First-principles data

## orthorhombic MgNiMnF6 in Pmn21, #31
r2SCAN+U results
K_0: 106 GPa

## rhombohedral Au3InO6 in R-3m, #166
r²SCAN results
K_0: 36 GPa

## orthorhombic ZnBe2Se2S in Imm2, #44
r²SCAN results
K_0: 79 GPa

## CoV2O6 in Pbcn
r2SCAN+U results
K_0: 160 GPa

## rhombohedral K2C8(BH4) in R3m, #160
GGA-PBEsol results
K_0: 68 GPa

## Mg2Ni3O5 in P21/m
r2SCAN+U results
K_0: 192 GPa

## triclinic Sr2Se7O16 in P1, #1
GGA-PBEsol results
K_0: 11 GPa

## tetragonal Y6Bi2O6Te in I4/mmm, #139
r²SCAN results
K_0: 79 GPa

## cubic Zr6AuIn in F4132, #210
r²SCAN results
K_0: 112 GPa

## NdCdPO in P4/nmm
r²SCAN results
K_0: 76 GPa

## tetragonal TlCd4O4 in I4/m, #87
GGA-PBEsol results
K_0: 81 GPa

## orthorhombic VRhB3 in Cmcm, #63
r²SCAN results
K_0: 302 GPa

## monoclinic tin dioxide in C2/m, #12
r²SCAN results
K_0: 180 GPa
lab value: SnO2 (cassiterite, P42/mnm): bulk modulus = 200 GPa (isothermal)

## tetragonal Au4Be3 in I4/mmm, #139
r²SCAN results
K_0: 155 GPa

## BaWO3F2 in Pm
r²SCAN results
K_0: 45 GPa

## orthorhombic Ba3SiTe4Br2 in Cmc21, #36
r²SCAN results
K_0: 25 GPa

## orthorhombic Tm2CrSbO7 in Imma, #74
r2SCAN+U results
K_0: 202 GPa

## Nb3V3O8 in Pmn21
r2SCAN+U results
K_0: 170 GPa

## trigonal KSc2Te3 in P-3m1, #164
r2SCAN+rVV10 results
K_0: 43 GPa

## tetragonal MgZnSi2As4 in I-4, #82
r²SCAN results
K_0: 71 GPa

## Pd8Ge in I4/mmm
r²SCAN results
K_0: 183 GPa

## CsTlTi4V6O24 in R-3
r2SCAN+U results
K_0: 48 GPa

## cubic CoIr2Se4 in Fd-3m, #227
r²SCAN results
K_0: 95 GPa

## trigonal MgTiCl6 in P-31m, #162
r2SCAN+U+rVV10 results
K_0: 15 GPa